DFT results

| compound | symmetry | method | result |
|---|---|---|---|
| BiFSr2 | Cmce | r²SCAN+rVV10 | energy separation between the two highest valence bands 0.70 eV |
| C8H14O8 | P-1 | r²SCAN+rVV10 | ΔEf -0.66 eV atom⁻¹ |
| C3Fe3V4Y2 | C2/c | r2SCAN meta-GGA | ΔEf -0.35 eV atom⁻¹ |
| Br6Fr2MoNa | Fm-3m | r²SCAN+U+rVV10 | theoretical direct gap Eg^dir 2.93 eV; bandgap calculated with spin–orbit coupling (SOC) 2.90 eV |
| FrLuMnSe3 | Cmcm | r²SCAN+rVV10 shifted to the HSE06 gap | refractive index n along [100] at λ = 589 nm 2.47; index of refraction for b-polarized light (589 nm) 2.28; refractive index n in the crystallographic c direction at λ = 589 nm 2.51 |
| C6H12K2MnN8O16 | P-1 | r²SCAN+U+rVV10 | NN O–H separation 0.97 Å; NN O–N separation 1.24 Å; NN C–O separation 1.27 Å; smallest nitrogen–nitrogen separation d_min 1.31 Å; NN C–N separation 1.36 Å; NN Mn–O separation 2.15 Å |
| Ba3O9ScU2 | Cm | HSE06 hybrid DFT | theoretical band gap Eg 2.07 eV |
| HfTiO4 (hafnium titanate) | Cmmm | r²SCAN shifted to the HSE06 gap | direct absorption edge (α = 1 μm⁻¹) 4.35 eV; theoretical absorption threshold measured from the band-gap energy 0.60 eV; direct absorption edge (α = 10 μm⁻¹) 4.73 eV; direct contribution to the absorption coefficient at 589 nm 0.00 per μm; photovoltaic efficiency limit of a 0.5 μm film from direct optical transitions 0.0 % |